Simulation summary

formula; symmetry; case; functional; remark; result; lab value
TiHg2Cu3; P-3m1; -; PET-OMat-S (machine-learned potential); without LO-TO splitting; highest zone-center phonon frequency 191 cm⁻¹; -
VZr2S3Se3; P3m1; -; rVV10; -; "elastic constant C13 14.40 GPa; elastic constant C33 43.90 GPa; elastic constant C44 11.85 GPa; largest spin moment on one atom 1.251 μB; Poisson's ratio (Hill average) 0.255"; -
Sc5C; R-3m; -; SG4; -; calculated band gap 0.0 eV; -
GaSF; R3m; at 2 GPa; HSE06+D3; without LO-TO splitting; highest zone-center phonon frequency 645 cm⁻¹; -
MoP; P-6m2; -1.5% biaxial strain in the (11-20) plane; mTASK; -; "density of states within about 0.2 eV of the Fermi level 0.348 states/eV per atom; mean Fermi velocity 6.832 10⁵ m/s"; -
Pd3Si; Pm-3m; on the lattice of Ni3Si; DFT-r2SCAN; -; calculated band gap 0.0 eV; -
ZrNb3C4; Pmmm; -; AM05; -; density of states within about 0.2 eV of the Fermi level 0.356 states/eV per atom; -
Nb2WAl; P4/mmm; -; PET-OMAD-S (machine-learned potential); -; highest zone-centre vibration of the computed cell 316.4 cm⁻¹; -
BaMgSbH; P3m1; -; r2SCAN+D3(BJ); -; calculated band gap 2.1 eV; -
Cu3Sb; I4/mmm; -; r2SCAN+rVV10; -; calculated band gap 0.0 eV; -
Sn2TiS2Se4; P3m1; -; r2SCAN+D3(BJ); -; hole mass (harmonic mean over directions) 0.903 m_e; -
ScNiCu; Cmcm; -; DFT-HSE06; -; density of states within about 0.2 eV of the Fermi level 0.493 states/eV per atom; -
Ta2Nb3V; R-3m; -; DFT (LDA); -; density of states within about 0.4 eV of the Fermi level 1.054 states/eV per atom; -
Ta5V2; R-3m; -; PET-OMAD-S (machine-learned potential); -; volume 16 Å³ per atom; -
ordered Cd0.6Mg0.4Te; I-4m2; -; DFT-r2SCAN; -; "density 4.906 g/cm³; mean distance to the nearest neighbour 2.815 Å; lattice constant a 4.619 Å; lattice constant c 32.49 Å; mean distance from the Mg site to its 4 nearest neighbours 2.799 Å"; -
rhombohedral graphite (C); R-3m; -; DFT (LDA); without LO-TO splitting; highest zone-center phonon frequency 1592 cm⁻¹; C (diamond, Fd-3m): highest zone-centre phonon = 1331 cm⁻¹ (Raman)